First-principles data

Task: estimate the r2SCAN result for Cs2HfClBr5 (I4mm).
Answer: volume per atom 35.9 A^3/atom

Q: What does r2SCAN+D3(BJ)-ATM give for monoclinic RuKO3 (P21/c) (under biaxial strain of -0.5% in the (001) plane)?
A: The total magnetic moment per atom is 0.20 μ_B/atom.

Q: What does r2SCAN give for monoclinic Lu6Se5 (C2/m) (remark: without LO-TO splitting)?
A: The highest-frequency Γ mode without LO–TO splitting is 199 cm⁻¹.

Task: estimate the r2SCAN result for rhombohedral Al5In2P6As (R3m).
Answer: calculated smallest valence-to-conduction band gap at the same k-point 2.382 eV

Q: What does r2SCAN give for cubic KSbN2 (Fd-3m) (remark: doubtful)?
A: The hole eff. mass (directional harmonic avg.) is 1.571 m0.

Q: What does PBEsol+DMFT give for monoclinic V2FeS6 (C2/m) (+2% strain applied along the [010] axis)?
A: The largest paramagnetic-state d-shell local moment at long times is 0.203 μ_B, the maximum instantaneous local moment of a d shell is 1.761 μ_B and the quasi-particle mass in units of the bare band mass is 1.197.

Task: estimate the r2SCAN+SOC result for orthorhombic ordered Ta0.6Nb0.4C (Immm) (under biaxial strain of +2.25% in the (010) plane).
Answer: electronic density of states near the Fermi level (within about 0.2 eV) 0.345 states/eV per atom

Task: estimate the BEEF-vdW result for monoclinic RbHSe (P21/m).
Answer: lowest optical phonon frequency at Γ (imaginary shown as negative) 31.50 cm⁻¹

Task: estimate the r2SCAN result for tetragonal UCs2O4 (I4/mmm) (under biaxial strain of +1.5% in the (001) plane).
Answer: volume per atom 21.1 A^3/atom

Q: What does rev-vdW-DF2 give for Ga2O3 (Pnma) (+2.25% uniaxial strain along [100], other dimensions held)?
A: The hole eff. mass (directional harmonic avg.) is 3.577 m0, the elastic strain energy is 4.472 meV/atom and the uniaxial stress σ (positive in tension) is 5.779 GPa.

Q: What does HSE06 give for Mn3Si (Pm-3n) (remark: doubtful)?
A: The lowest optical phonon frequency at Γ (imaginary shown as negative) is 59.00 cm⁻¹.

Task: estimate the HSE06 result for orthorhombic IrB2 (Pmmn) (remark: doubtful: it includes the strain energy of another functional's geometry).
Answer: ΔEf -0.15 eV/atom

Q: What does PBEsol give for cubic Hg3PbS4 (P-43m) (remark: without LO-TO splitting)?
A: The highest-frequency Γ mode without LO–TO splitting is 263 cm⁻¹.

Q: What does MACE-MPA-0 (machine-learned potential) give for orthorhombic CuAlBaS3 (Cmcm)?
A: The volume per atom is 20.7 A^3/atom.

Q: What does PBEsol give for orthorhombic PtPd3CoMo5 (Pmm2)?
A: The ΔEf is -0.05 eV/atom.

Q: What does HSE12s give for cubic CrRb3Te4 (I-43m) (under biaxial strain of -1.5% in the (001) plane)?
A: The total magnetic moment per atom is 0.12 μ_B/atom.